DFT results

LDA (VWN) predicts that Ba1 La2 O6 Sn1 (R3, No. 146) (uniaxially strained by +3% along [0001]) has a calculated VBM–CBM gap of 3.0 eV.